PBEsol on rescaled r2SCAN geometries run on molybdenum (space group #229), Ta-C pair (Ta on Mo's site and interstitial C), 108-atom host supercell (remark: not checked against measurements; only an order of magnitude, with no vibrational entropy) finished: common logarithm of the equilibrium pair formation constant at 100 °C (pairs over the product of unbound solutes, each normalised per host atom, at infinite dilution) = 2.6, common logarithm of the equilibrium pair formation constant at 400 °C (pairs over the product of unbound solutes, each normalised per host atom, at infinite dilution) = 1.8
HSE06 on r2SCAN geometries run on amorphous In-Zn mixed oxide with a molar In-to-Zn ratio of 5:1, O atom (bonded to 3 In; 3.63 Å from the defect) at an O vacancy holding two H (charge +2; as one H on metal and a hydroxyl; the missing O was bonded to 2 In and 1 Zn; nearest metals Zn at 1.9 Å, In at 2.3 Å, In at 2.5 Å, Zn at 2.7 Å and In at 3.4 Å) (remark: such values missed their lab check; a learned potential made the glass) finished: ¹⁷O quadrupole coupling constant (C_Q) = 2.66 MHz
RPBE//rev-vdW-DF2 run on the reaction Hf(NH2)F* → HfF* + NH2* on Hf/N-terminated HfN(100) (remark: this method puts whole depositions too far uphill) finished: ΔE of reaction with adsorbates at infinite separation = 1.13 eV
binary-encounter-Bethe (BEB) theory on G0W0 levels//ωB97X-D3(BJ) run on gaseous InMe(hfac), name: (hexafluoroacetylacetonato)(methyl)indium (remark: this method missed its lab check) finished: peak electron-impact TICS = 25.4 Å²
RPBE//rev-vdW-DF2 run on reaction Ru(Me-amd)2(CO)2* → Ru(CH3NC(CH3)NCH2)(Me-amd)(CO)2* + H* on Al-terminated RuAl(100) precovered with 4.3 C2H5 per nm², 1.61 nm² cell, Me-amd: N,N'-dimethylacetamidinate (remark: the reactant is unbound in this method, so this means little) finished: transition-state energy relative to the adsorbed reactant = 3.67 eV
optB88-vdW//rev-vdW-DF2 run on the reaction Rh(cyclo[C(CHCH3)CHCHCHCH])(chd)* → Rh(chd)* + cyclo[C(CHCH3)CHCHCHCH]* on Rh(111), chd: 1,3-cyclohexadiene (remark: the same calculation in rev-vdW-DF2 missed its lab check; an adsorbate's ring lies on the surface, and has nearly left its metal) finished: transition-state energy relative to the adsorbed reactant = 0.62 eV
RPBE//r2SCAN+rVV10 run on fluorinated α-Al2O3(0001) with 10.2 F/nm², reaction Al* + F* + Hdmae(g) → Al(dmae)* + HF(g) (dmae = 2-dimethylaminoethoxide) at a top Al atom (originally bonded to 3 F and 3 O), 1.37 nm² supercell with the surface rebuilt (remark: not checked against measurements; the surface has many rebuilt forms, and lower ones may exist) finished: ΔE_uptake of the ligand = -1.13 eV
r2SCAN on r2SCAN+rVV10 geometries run on a free-standing (-111) film of 6 cation layers cut from monoclinic (P21/c) Hf0.5Zr0.5O2, Hf and Zr in alternate planes, with 2 H2O taken up on each face, doped with 2 La for Hf and 1 O vacancy per 44 Å² cell, dopants in the second cation layer at the face with the higher vacuum level before doping (remark: not checked against measurements; sensitive to the arrangement of H) finished: vacuum-level shift on doping at the face where the level was initially higher minus that at the face where it was initially lower = -0.08 eV
r2SCAN on r2SCAN+rVV10 geometries run on bare TiN (100) substrate, C atom (in CH3; bonded to 3 H, and to Ti of the surface) of the adsorbed product of the step AlMe3 → AlMe2* + Me*, at a coverage of 0.86/nm² (remark: the program warned about the relaxation's electronic state; the product may have lower forms) finished: initial-state Bader charge of C (no core hole) = -0.35 e, C Bader charge (core-hole state, incl. hole charge) = -1.21 e, extra electrons in the adsorbate's Bader volumes with the core hole relative to the ground state (overestimate of charge transfer) = 0.55
optB88-vdW//rev-vdW-DF2 run on CH3NC* → CH2NC* + H* over Ni-terminated δ-Ni2Si(100) (axes b < a < c) in the presence of 15.3 Si per nm², surface cell area 1.05 nm² (remark: not checked against measurements) finished: ΔE of reaction with adsorbates at infinite separation = 0.03 eV
r2SCAN+rVV10 run on clean GaAs(001)-β2(2×4), reaction Sb(CH3)3(g) → Sb(CH3)2* + CH3* (dissociative adsorption; Sb(CH3)2 goes to the As atom and CH3 to the Ga atom) at a threefold atom at the trench's edge and the dimer atom that it bears (bare Ga and bare As), 2.55 nm² cell finished: change in activation energy on including ZPE, with the adsorbed state as the initial state = -0.04 eV, zero-point vibrational energy (ZPVE) correction to the TS energy, relative to the separated reactants = 0.01 eV, zero-point energy correction to the adsorption energy before reaction = 0.06 eV, zero-point energy correction to the reaction energy from the separated reactants to the product = 0.03 eV
RPBE//r2SCAN+rVV10 run on amorphous SiO2 with 4.1 OH per nm², etch step (*O)3SiF + CF4(g) → (*O)2SiF2 + *OCF3 (CF4 breaking the Si-O back bond), at the Si that starts bonded to F at 1.58, O at 1.60, O at 1.61 and O at 1.63 Å, whose 1.63 Å bond breaks, 1.45 nm² cell (remark: r2SCAN+rVV10 missed its lab check on barriers; one patch of a glass that a learned potential made; one site of one small amorphous model; the reference surface relaxed to a lower form; the surface is metastable, as it has a lower form) finished: E(TS) − E(adsorbed reactants) = 3.27 eV, ΔE‡ measured from the separated reactants = 3.53 eV, reverse activation barrier = 4.42 eV, largest energy rise from any state to a later one on the reaction profile (overall barrier) = 3.53 eV
ωB97M-V/C-PCM//B3LYP-D4 run on the aqueous cleavage of the Si-O bond of SiF3-OSiH3 (a cluster model of SiO2) by acid hydrolysis with H3O⁺, no further explicit waters, etchant at 1 mol/L, associative path (remark: this method missed its lab check; with so few waters the barrier may be far off) finished: overall free-energy barrier ΔG‡ (25 °C, largest climb from the reactants or any earlier minimum) = 99.5 kJ/mol, per-bond log10 TST rate (rate in s⁻¹) for 1 M etchant at T = 25 °C = -4.6
HSE run on hafnium silicate (space group #141), Ti_Hf–Vac_Hf, q = -1, S = 1/2, approximately C1 symmetry (remark: this charge is never the stable one) finished: N↑ − N↓ summed over all Hf atoms = -0.01 electrons, N↑ − N↓ summed over all O atoms = 1.01 electrons, N↑ − N↓ summed over all Si atoms = -0.01 electrons, N↑ − N↓ summed over all Ti atoms = 0.00 electrons
rev-vdW-DF2 run on bare Pt(111), ordered monolayer of the alkyne C12H5F17 (R-C≡CH → RCC* + ½ H2, R = 1H,1H,2H,2H-perfluorodecyl), 3.75 molecules per nm², 1 per cell (remark: this kind of calculation missed its lab check) finished: height of the monolayer's topmost atom above that of the uncoated surface, excluding hydrogen atoms = 16.0 Å
r2SCAN+rVV10 run on clean Si0.5Ge0.5(100)-p(2×2) with asymmetric dimers after uptake of 8.2 H/nm², 1.23 nm² surface cell (remark: a rebuilt layer, which a real surface needn't reach; one random arrangement of the alloy) finished: broken back-bond count per simulation cell = 1